Simulation summary

Q: What does r2SCAN0 give for Ba3MoS6 (C2/m) (remark: doubtful)?
A: The calculated smallest direct gap is 1.482 eV.

Task: estimate the PET-OMat-S (machine-learned potential) result for Ce2AgAuSi2 (P3m1) (-3% uniaxial strain along [1-100]) (remark: doubtful).
Answer: volume 22.0 Å³ per atom

Q: What does GGA-PBEsol give for rhombohedral Pb<sub>7</sub>SSe<sub>4</sub>Te<sub>2</sub> (R-3m, No. 166) (+1.6% strain applied along the [11-20] axis) (remark: doubtful: the gap is so narrow that the bands may be inverted)?
A: The hole mass (harmonic mean over directions) is 0.106 m_e.

Task: estimate the r²SCAN result for orthorhombic ordered Sc<sub>0.6</sub>In<sub>0.4</sub>N (Immm, No. 71) (under biaxial strain of -1.5% in the (100) plane).
Answer: energy relative to the unstrained cell 7.577 meV/atom and mean in-plane stress, positive in tension -6.952 GPa

Task: estimate the GW (G0W0@HSE06) result for CI4 (I-42m).
Answer: onset of strong absorption (10 per μm) 4.239 eV, reflectance at 589 nm 12.06 %, refractive index at 589 nm 2.064, extinction coefficient at 589 nm 0.000, refractive index at 193 nm 2.416 and extinction coefficient at 193 nm 0.750

Q: What does MACE-MPA-0 (machine-learned potential) give for orthorhombic In<sub>3</sub>BP<sub>4</sub> (Amm2, No. 38) (remark: without LO-TO splitting)?
A: The highest zone-center phonon is 495 cm⁻¹.

Task: estimate the HSE result for triclinic AgAlClBr<sub>3</sub> (P1, No. 1).
Answer: calculated smallest direct gap 4.905 eV and hole mass (harmonic mean over directions) 2.084 m_e

Task: estimate the r²SCAN result for orthorhombic Ti-Nb-Co-Al compound TiNbCo<sub>5</sub>Al (Pmm2, No. 25).
Answer: calculated band gap 0.00 eV